Calculated properties

Formula, Space group, System, Theory, Calculated band-gap energy [eV]
(110) FeRh₅Ga₄ surface, "P4/mmm, no. 123", 8.4 Å film, HSE, 0.00
(101) scheelite strontium tungstate surface, "I4₁/a, no. 88", 14.8 Å film, r2SCAN+SOC, 5.11
NbNi₂Te₂Se, "P2₁/m, no. 11", "nanosheet, 2 layers", SCAN+rVV10, 0.00
Ta3NbC, C2/m, "(110) surface, 9.4 Å film", GGA-PBEsol, 0.00
(010) Sc₂Ni₂Si surface, "C2/c, no. 15", 5.0 Å film, HSE, 0.00
BaYPd2Ga2, P-3m1, -, r²SCAN, 0.00
MgBeCdSe₃, "Cc, no. 9", -, HSE, 2.94
MgCdSeTe, R3m, -, HSE, 1.81
(010) Ti₆WAl₅ surface, "Cmmm, no. 65", 12.3 Å film, r²SCAN, 0.00
(001) Pt₂Cu surface, "I4/mmm, no. 139", 16.7 Å film, r²SCAN, 0.00
Ba₂SrV₂O₈, "R-3m, no. 166", -, DD-PBE0, 6.28
(001) Ti₂Au surface, "I4/mmm, no. 139", 22.3 Å film, r²SCAN, 0.00
(110) ordered PdIn₀.₇₅Al₀.₂₅ surface, "P4/mmm, no. 123", 8.9 Å film, HSE12, 0.00
(100) La₅NS₄ surface, "R-3m, no. 166", 13.6 Å film, HSE, 0.00
NdAlH₆, "R-3m, no. 166", -, HSE, 0.00
K4Pd2H6BrCl, Imm2, -, r²SCAN, 2.52
TiCoGe, "P6₃mc, no. 186", -, HSE, 0.00
Cs2BeO2, C2/m, -, SG4, 2.41
SnPb₅O₈, "P-1, no. 2", -, rev-vdW-DF2, 2.34
AgCuSn, "F-43m, no. 216", -, HSE, 0.00
CdHg2Se3, Cmc21, -, r2SCAN0, 1.35
(100) Ag₂CuInS₄ surface, "I-4, no. 82", 8.4 Å film, HSE, 0.00
(101) Pt₂AgGa₂ surface, "P4/mbm, no. 127", 10.5 Å film, HSE, 0.00
Al₂Cu, -, "slab model of the (010) surface, about 8 Å thick ({110} on the underlying cubic axes), with Co for the outermost Cu", HISS+SOC, 0.00
ordered Hf₀.₂₅Zr₀.₇₅S₂, "R-3m, no. 166", "nanosheet, 2 layers", HSE12, 2.15
ordered Cs₀.₅K₀.₅O₄Br₀.₅Cl₀.₅, "R3m, no. 160", -, WC, 3.90
IrSi, P21/c, "(010) surface, 6.8 Å film", r²SCAN, 0.00
SrHgPb, "P6₃mc, no. 186", -, mBEEF, 0.00
(010) Ir₂NiCu₂Al₅ surface, "Amm2, no. 38", 8.3 Å film, HISS, 0.00
(100) BaPt₂Al₂ surface, "P4/nmm, no. 129", 4.4 Å film, r2SCAN+SOC, 0.00
RhWO5, Pmma, -, r²SCAN, 0.00
(10-11) SrOs₂O₆ surface, "P-31m, no. 162", 10.2 Å film, HISS+SOC, 0.31